Computed values

zirconium titanium nitride ZrTiN2 (space group P3m1), W_Zr defect, site fraction 1/9 | GGA-PBE | density of states N(E) averaged over approximately E_F ± 0.4 eV 0.334 states/eV per atom
zirconium iron boride Zr2FeB2 (space group P4/mbm), C_B defect, x_C = 25% | GGA-PBE | density of states N(E) averaged over approximately E_F ± 0.4 eV 0.492 states/eV per atom | spin polarization near E_F 32.99 % | total magnetization of the cell 1.188 μ_B | largest on-site spin moment 0.840 μ_B
scandium niobium silicide ScNbSi2 (space group Pmc21), Vac_Si[0] defect (next to 3 Nb, 4 Sc and 2 Si), 32-atom host supercell | r²SCAN | density of states N(E) averaged over approximately E_F ± 0.4 eV 0.440 states/eV per atom
magnesium nickel hydride MgNiH2 (space group P4/mmm), Mn_Mg defect, 1 in every 8, with +1% equibiaxial strain parallel to (001) in the ordered crystal's frame | GGA-PBEsol | density of states N(E) averaged over approximately E_F ± 0.4 eV 0.186 states/eV per atom | spin polarization near E_F -12.56 % | largest on-site spin moment 3.393 μ_B
In2Ga2SbAsBi2 (space group R3m) | r²SCAN | density of states N(E) averaged over approximately E_F ± 0.4 eV 0.100 states/eV per atom | mixing energy relative to InGaSbBi and InGaAsBi in the R3m structure 5.828 meV per atom
η-AuSn4 (space group Ccce), Ag substituting for Au, 16.7% Ag | PBE+D3 | density of states N(E) averaged over approximately E_F ± 0.4 eV 0.421 states/eV per atom
tungsten molybdenum silicide W2MoSi6 (space group Fmmm), Ge_Si defect (next to 3 Mo, 5 Si and 2 W), site fraction 1/18 | r²SCAN | density of states N(E) averaged over approximately E_F ± 0.4 eV 0.102 states/eV per atom
C5Si4Ta (space group R3m), Si_C[0] defect (site 5 of 5), 40-atom host supercell | GGA-PBEsol | density of states N(E) averaged over approximately E_F ± 0.4 eV 0.250 states/eV per atom